Computed values

Formula & Space group & Method & Result \\
\hline
Gd11Ni4In9 & Cmmm & DFT (r2SCAN) & per-atom electron population of the occupied Gd(5d) states 2.2; E_F-referenced center of mass of the occupied Gd 5d partial DOS -1.98 eV; per-atom electron population of the occupied Gd(4f) states 7.0; E_F-referenced center of mass of the occupied Gd 4f partial DOS -5.37 eV; per-atom electron population of the occupied Ni(3d) states 8.9; E_F-referenced center of mass of the occupied Ni 3d partial DOS -1.88 eV \\
Sr3Pt4In7 & C2/m & DFT (r2SCAN) & Drude plasma energy ħΩ_p 3.56 eV; root-mean-square Fermi velocity 5.50 ×10⁵ m/s; ρ_0λ product 22.7 ×10⁻¹⁶ Ω m²; ħω_p,min 2.81 eV; maximum plasma energy ħω_p 4.66 eV; resistivity scaling figure of merit ρλ for the best axis 13.7 ×10⁻¹⁶ Ω m² \\
Pd2Pt5Sn & Pbam & DFT (r2SCAN) & avg. Bader vol. (Pd) 14.3 Å3; avg. Bader vol. (Pt) 16.6 Å3; avg. Bader vol. (Sn) 13.6 Å3 \\
Li2AgPbCl6 & C2/c & r2SCAN+rVV10 & avg. Bader vol. (Li) 3.6 Å3; avg. Bader vol. (Ag) 18.8 Å3; avg. Bader vol. (Pb) 22.7 Å3; avg. Bader vol. (Cl) 30.3 Å3 \\